## pristine Ru(0001), reaction RuO4 → RuO3* + O* at a full inhibitor layer of C6H6 (bound by C6H6 → C6H6*; 2.5 per nm²), 1.57 nm² supercell
r2SCAN+rVV10 results
remark: not checked against measurements; includes a rearrangement of the surface; the inhibitors move aside, over an unknown barrier
E(adsorbed products) − E(separated reactants): -4.75 eV

## β-silicon nitride, substitutional S on the N site (S_N), N position 2c on the triad axis, defect with net charge +1
HSE06 (partly with r2SCAN force constants) + T-matrix results
remark: not checked against measurements; the defect's scattering is probably a little low; a weak resonance can come from the cell's size; this method makes the pure crystal's conductivity far too high
resonance frequency for phonon scattering: 5.2 THz

## the reaction Nb(N(CH3)2)5* → Nb(CH3NCH2)(N(CH3)2)4* + H* on Si-terminated NbSi2(10-12)
harmonic transition-state theory on RPBE//rev-vdW-DF2 results
remark: the reactant is unbound in this method, so this means little
log10 of the forward rate constant in s⁻¹ at 200 °C: 7.7
log10 of the forward rate constant in s⁻¹ at 300 °C: 7.9
log10 of the forward rate constant in s⁻¹ at 400 °C: 8.2

## InGaZnO4 (IGZO) [P2/m], In vacancy (V_In), ordered cations, ground-state configuration in each charge state
HSEsol results
remark: not checked against measurements
algebraically smallest eigenvalue of Pij, the elastic dipole tensor, in the -3 charge state with EF at the valence-band edge (positive if the crystal expands): -0.8 eV
elastic dipole P_mid (intermediate eigenvalue, positive for outward expansion of the crystal), charge -3, EF = VBM: 2.7 eV
largest elastic dipole eigenvalue at charge -3, Fermi energy at the valence-band maximum (positive if the lattice expands): 4.7 eV

## the reaction Al(CH3)3F* + MoO2F* → Al(CH3)2F* + MoO2(CH3)F* on Mo(110)
harmonic transition-state theory on RPBE//rev-vdW-DF2 results
remark: close to its periodic image, so may depend on the cell's size; only an estimate, as no saddle converged
log10 of the forward rate constant in s⁻¹ at 200 °C, per site at unit coverages: 8.4
log10 of the forward rate constant in s⁻¹ at 300 °C, per site at unit coverages: 8.9
log10 of the forward rate constant in s⁻¹ at 400 °C, per site at unit coverages: 9.3

## Nb2P5 [Pnma]
optB88-vdW//rev-vdW-DF2 results
remark: not checked against measurements
heat of formation at 298 K from solid niobium and black phosphorus, with harmonic phonons: -0.587 eV/atom

## β-gallium oxide [C2/m], substitutional Cl on the O site (Cl_O), threefold-coordinated O site with two octahedral Ga neighbors, charge state +1, free-carrier scattering neglected, defect concentration 1×10²⁰ cm⁻³, lattice parameters b < c < a
r2SCAN + T-matrix and Boltzmann transport results
remark: this method missed its lab check on dopants that give free carriers; the defect's scattering is probably a little low
lattice thermal conductivity κ_lat in the [100] direction at room temperature: 13.1 W/m-K
κph (∥ b, T = 300 K): 20.2 W/m-K
phonon thermal conductivity normal to the (001) plane at room temperature: 16.9 W/m-K

## F2 on m-HfO2(-111) bearing 2.3 singly coordinated OH, 2.3 bridging OH and 2.3 molecular H2O per nm², undissociated, 0.76 molecules/nm²
HSE06-D3//r2SCAN+rVV10 results
remark: not checked against measurements; at best metastable, as a reacted form is lower in r2SCAN+rVV10
E_slab+ads − E_slab − E_ads,free: 0.09 eV

## OH-terminated α-cristobalite SiO2(101) bearing 4.9 single Si–OH groups per square nanometer, Hf atom (in Cl2HfO; bonded to O and 2 Cl, and to 2 O of the surface) of the adsorbed product of the step O-HfCl3* + O → O-HfOCl2* + Cl (earlier: HfCl4 binds at O-H and loses Cl as HCl), 0.61 nm⁻² coverage
PBEsol ΔSCF on r2SCAN+rVV10 geometries results
remark: not checked against measurements; the product may have lower forms; less sure, as electrons probably drifted into a level that the hole pulls down; less sure for a transition metal in a compound
XPS chemical shift of Hf 4f7/2 vs. Hf bonded to 4 Cl in HfCl4(g): -1.26 eV

## zinc-blende GeSi [F-43m], Pd on Ge's site
r2SCAN with HSE06 band edges results
remark: a further charge may be stable; a charge may not be stable
lowest thermodynamically stable charge state: -2 e

## (11-28) twin boundary in WC-type TaN
r²SCAN results
maximum interstitial hole radius (hole center to nearest nucleus): 2.03 angstrom

## organosilicate glass (SiCOH) with one methyl group to each Si (modelled as Si22C22O33H66), reaction Si-CH3 + HCl → Si-Cl + CH4 of one molecule with one Si-CH3 bond, at one 1.84 Å bond picked as typical, with the attacked Si bonded to 3 O and 1 C, and the leaving C to 3 H and 1 Si at angles of 109°, 112° and 112° to the bond
PBE0-D3(BJ) on r2SCAN+rVV10 geometries results
remark: the same calculation in r2SCAN+rVV10 missed its lab check on reaction energies; the glass is a bond-switching model
reaction energy E_rxn (w.r.t. the isolated molecule and bare glass, by-product outgassed, negative if downhill): -1.04 eV

## amorphous Al2O3 with 7.2 OH per nm², reaction butanal → butanal* (bound by its C and its O), 1.11 nm² cell, gas at 10 Pa
transition-state theory on ωB97M-V//r2SCAN+rVV10 results
remark: r2SCAN+rVV10 missed its lab check on sticking probabilities; includes a surface proton's move; one patch of a glass that a learned potential made; the slab has a lower form; with estimated vibrations
log10 of the rate constant from the adsorbed state in s⁻¹ at 250 °C: 5.9

## reaction H2* + Cl* → HCl* + H* on Al-terminated θ-CuAl2(001) precovered with 9.6 Cl per nm², surface cell area 1.46 nm²
r2SCAN+rVV10//rev-vdW-DF2 results
remark: the same calculation in rev-vdW-DF2 missed its lab check on clean surfaces' barriers; the layer has a lower arrangement that the search missed; the barrier may be too high, as the path starts above the reactants' lowest state; the surface itself rearranges; may include a further rebuilding of the surface
ETS(covered) − ETS(clean), both relative to the gas phase: 0.43 eV

## (100) face of MgO with no preadsorbed species, etch step *Mg + *OH + HCl(g) → *Mg-Cl + H2O(g) (HCl turning OH into H2O; once the site has reacted with 1 HCl), 1.41 nm² surface cell
RPBE//r2SCAN+rVV10 results
remark: not checked against measurements
ΔE‡ relative to the adsorbed reactants: 0.96 eV
ETS (relative to separated reactants): 0.65 eV
largest forward energy span between any two states of the reaction profile, including desorption: 0.96 eV

## Mo-doped Σ7 (321)[-111] symmetric tilt grain boundary in fcc Rh, 1 solute atom per 0.81 nm²
RPBE results
remark: the same calculation in r2SCAN missed its lab check
lowest segregation energy, referenced to a substitutional site in bulk Rh (negative values favour segregation): -0.02 eV